At the DD-RSH-CAM with spin-orbit coupling level, Al4SeS3 (space group P63/mmc) shows a calculated excess of the least direct gap over the band gap by DD-RSH-CAM of 0.00 eV.
According to DD-RSH-CAM with spin-orbit coupling, Rb3NbTeS3 (space group Pnma) has a calculated excess of the least direct gap over the band gap by DD-RSH-CAM of 0.02 eV.
At the DD-RSH-CAM with spin-orbit coupling level, YInAl2O6 (space group Pmc21) shows a calculated excess of the least direct gap over the band gap by DD-RSH-CAM of 0.07 eV.
At the DD-RSH-CAM with spin-orbit coupling level, AlNb4O14SiSr3Y (space group P2_1) shows a calculated excess of the least direct gap over the band gap by DD-RSH-CAM of 0.13 eV.
At the DD-RSH-CAM with spin-orbit coupling level, Rb2HfGeO5 (space group Cmcm) shows a calculated excess of the least direct gap over the band gap by DD-RSH-CAM of 0.12 eV.
According to DD-RSH-CAM with spin-orbit coupling, ClScSe (space group Pmmn) has a calculated excess of the least direct gap over the band gap by DD-RSH-CAM of 0.11 eV.
According to DD-RSH-CAM with spin-orbit coupling, AgF2Tl (space group R-3m) has a calculated excess of the least direct gap over the band gap by DD-RSH-CAM of 0.93 eV.
At the DD-RSH-CAM with spin-orbit coupling level, GeIn2N4Zn (space group I-4) shows a calculated excess of the least direct gap over the band gap by DD-RSH-CAM of 0.00 eV.
According to DD-RSH-CAM with spin-orbit coupling, Sc2Se2Te (space group Immm) has a calculated excess of the least direct gap over the band gap by DD-RSH-CAM of 0.83 eV.
According to DD-RSH-CAM with spin-orbit coupling, Ag2Se4SiSr (space group I222) has a calculated excess of the least direct gap over the band gap by DD-RSH-CAM of 0.30 eV.
At the DD-RSH-CAM with spin-orbit coupling level, Be2CdHgTe4 (space group I-4) shows a calculated excess of the least direct gap over the band gap by DD-RSH-CAM of 0.00 eV.
According to DD-RSH-CAM with spin-orbit coupling, As2CuLiSr2 (space group P-6m2) has a calculated excess of the least direct gap over the band gap by DD-RSH-CAM of 0.07 eV.
At the DD-RSH-CAM with spin-orbit coupling level, LuCuSe2 (space group Pnma) shows a calculated excess of the least direct gap over the band gap by DD-RSH-CAM of 0.03 eV.
According to DD-RSH-CAM with spin-orbit coupling, As2Cd2Se2Sr3 (space group R-3m) has a calculated excess of the least direct gap over the band gap by DD-RSH-CAM of 0.03 eV.
According to DD-RSH-CAM with spin-orbit coupling, CsCuPd3Se4 (space group P3m1) has a calculated excess of the least direct gap over the band gap by DD-RSH-CAM of 0.00 eV.
According to DD-RSH-CAM with spin-orbit coupling, Cs4Cu2Ga2Li4S3Se5 (space group P1) has a calculated excess of the least direct gap over the band gap by DD-RSH-CAM of 0.00 eV.